Simulation summary

Nb₃S (space group Pm3̄n)
functional: r2SCAN
density of states within about 0.2 eV of the Fermi level: 0.513 states/eV per atom

δ′-niobium(III) nitride (space group P6₃/mmc), shear strain of +1.12% between the [0001] and [11̄00] directions
functional: HSE06
density of states within about 0.2 eV of the Fermi level: 0.137 states/eV per atom
energy relative to the unstrained cell: 0.972 meV/atom
shear stress: 2.651 GPa

Cu₂Ni₅V (space group I4/mmm), -1.2% (001) biaxial strain
functional: OFR2
density of states within about 0.2 eV of the Fermi level: 0.762 states/eV per atom

Ti3Fe (space group P63/mmc)
functional: optPBE-vdW
density of states within about 0.2 eV of the Fermi level: 1.365 states/eV per atom

NbZr₃HfN₅ (space group Imm2), shear strain of +2.25% between the [001] and [010] directions
functional: PBEsol
density of states within about 0.2 eV of the Fermi level: 0.353 states/eV per atom
energy relative to the unstrained cell: 2.215 meV/atom
shear stress: 2.747 GPa

InAgAuCu (space group Pmm2)
functional: SOGGA11
density of states within about 0.2 eV of the Fermi level: 0.322 states/eV per atom

CuAu₅Ag (space group Imm2)
functional: HISS
density of states within about 0.2 eV of the Fermi level: 0.206 states/eV per atom

CdAu₂GeSe₂Te₂ (space group Fmm2)
functional: PBEsol
density of states within about 0.2 eV of the Fermi level: 0.139 states/eV per atom

CdAgY₂ (space group P4/mmm)
functional: BLYP
density of states within about 0.2 eV of the Fermi level: 1.031 states/eV per atom
mean Fermi velocity: 2.707 10⁵ m/s

Nb2C (space group P-3m1), +1% biaxial strain in the (11-20) plane
functional: HSEsol
density of states within about 0.2 eV of the Fermi level: 0.215 states/eV per atom
mean Fermi velocity: 3.556 10⁵ m/s
energy relative to the unstrained cell: 3.861 meV/atom
mean in-plane stress, positive in tension: 4.709 GPa

Cd2OTe (space group I-42d), +1.5% biaxial strain in the (100) plane, other dimensions held
functional: PBEsol
density of states within about 0.2 eV of the Fermi level: 0.142 states/eV per atom
energy relative to the unstrained cell: 4.237 meV/atom
mean in-plane stress, positive in tension: 1.950 GPa

PbRuLaSi (space group P2₁/m)
functional: mTASK
density of states within about 0.2 eV of the Fermi level: 0.339 states/eV per atom

MoFeB₂ (space group Amm2)
functional: optB88-vdW
density of states within about 0.2 eV of the Fermi level: 0.561 states/eV per atom
mean Fermi velocity: 3.332 10⁵ m/s
spin polarisation near the Fermi level: -15.26 %
largest spin moment on one atom: 1.786 μB

Zr2PdSi2 (space group Immm), at 4.5 GPa
functional: PBEsol
density of states within about 0.2 eV of the Fermi level: 0.609 states/eV per atom

Pd₂TiZrSi₄ (space group Pm), biaxially strained by +1.5% in the (001) plane, cell otherwise fixed
functional: LDA
density of states within about 0.2 eV of the Fermi level: 0.431 states/eV per atom

Co2SiGe (space group Cm), +0.8% uniaxial strain along [001]
functional: r2SCAN
density of states within about 0.2 eV of the Fermi level: 0.509 states/eV per atom
energy relative to the unstrained cell: 0.690 meV/atom
uniaxial stress, positive in tension: 2.373 GPa

AlCu₅NiRu (space group Pmm2)
functional: r2SCAN
density of states within about 0.2 eV of the Fermi level: 0.726 states/eV per atom

Nb₃S₄Se₂ (space group P3m1)
functional: rSCAN
density of states within about 0.2 eV of the Fermi level: 0.900 states/eV per atom

IrRbCsCl₄Br₂ (space group I4̄m2), biaxially strained by +3.6% in the (001) plane, cell otherwise fixed
functional: PBEsol
remark: doubtful: the average over energy may be far from the value at the Fermi level itself, and can even change the other way
density of states within about 0.2 eV of the Fermi level: 0.817 states/eV per atom

In₂Co₂Ir₂ZrHf (space group P4̄m2), biaxially strained by -2.4% in the (001) plane, cell otherwise fixed
functional: v2-sregTM
density of states within about 0.2 eV of the Fermi level: 0.301 states/eV per atom
spin polarisation near the Fermi level: 91.30 %
largest spin moment on one atom: 1.115 μB

elemental iodine (space group I4/mmm)
functional: rev-vdW-DF2
density of states within about 0.2 eV of the Fermi level: 0.515 states/eV per atom

Sn₄Pt (space group Ccce), shear strain of +2.25% between the [010] and [001] directions
functional: HSE06
density of states within about 0.2 eV of the Fermi level: 0.236 states/eV per atom
energy relative to the unstrained cell: 1.144 meV/atom
shear stress: 0.624 GPa

Ta3Ru4Ti (space group I4/mmm)
functional: PBEsol
density of states within about 0.2 eV of the Fermi level: 0.863 states/eV per atom
shear modulus (Hill average): 93.30 GPa
Young's modulus (Hill average): 250.5 GPa
elastic constant C11: 379.7 GPa
elastic constant C12: 213.8 GPa
elastic constant C13: 210.4 GPa

TiNb2Si2C5 (space group P3m1), on the lattice of ZrNb2Si2C5
functional: vdW-DF2
density of states within about 0.2 eV of the Fermi level: 0.424 states/eV per atom

In₄Al₂La₃ (space group C2/m)
functional: AM05
density of states within about 0.2 eV of the Fermi level: 0.457 states/eV per atom

FeNiAs (space group P-62m), spins 120° order
functional: optB86b-vdW
density of states within about 0.2 eV of the Fermi level: 0.776 states/eV per atom
largest spin moment on one atom: 1.966 μB
energy relative to the parallel start: 11.64 meV per Fe atom

Mo₂TaTiO₆ (space group R3)
functional: r2SCAN-L
remark: doubtful: a missing or small moment may come from starting with too little spin, or none
density of states within about 0.2 eV of the Fermi level: 0.749 states/eV per atom

Cu₂NiRh₃ (space group P4mm)
functional: revTPSS
density of states within about 0.2 eV of the Fermi level: 1.249 states/eV per atom

MgMnRh2 (space group Fm-3m), on the lattice of MgTaRh2
functional: LDA (VWN)
density of states within about 0.2 eV of the Fermi level: 1.122 states/eV per atom
mean Fermi velocity: 2.399 10⁵ m/s
spin polarisation near the Fermi level: 57.35 %
largest spin moment on one atom: 3.484 μB

Al₂CoNi₂FeMn₂ (space group P4̄m2), fixed Mn₂FeIr₂CoAl₂ cell
functional: r2SCAN
remark: doubtful: the run may have ended in a false, metastable or unconverged electronic or spin state
density of states within about 0.2 eV of the Fermi level: 0.659 states/eV per atom
spin polarisation near the Fermi level: -44.19 %
largest spin moment on one atom: 3.675 μB

AuRh7 (space group Fm-3m)
functional: HSE12
density of states within about 0.2 eV of the Fermi level: 0.909 states/eV per atom
shear modulus (Hill average): 120.2 GPa
Young's modulus (Hill average): 314.0 GPa
elastic constant C11: 407.8 GPa
elastic constant C12: 200.5 GPa
elastic constant C44: 132.7 GPa

AlGaCuAu (space group F4̄3m), fixed NiCuGaAl cell
functional: SCAN
density of states within about 0.2 eV of the Fermi level: 0.238 states/eV per atom
mean Fermi velocity: 8.203 10⁵ m/s